Calculated properties

We ran PET-OMat-S (machine-learned potential) on Cd3Hg2Zn2Se7 (space group No. 160) and found that its softest optical mode frequency at q = 0 (negative if unstable) is 17.30 cm-1, its direction-averaged lattice contribution to the thermal conductivity at 300 K is 1.533 W/(m·K), its phonon thermal conductivity perpendicular to the c-axis at 300 K is 1.598 W/(m·K), its c-axis lattice thermal conductivity at 300 K is 1.404 W/(m·K) and its mean phonon thermal conductivity κph at 300 K, excluding phonon-isotope scattering is 1.546 W/(m·K).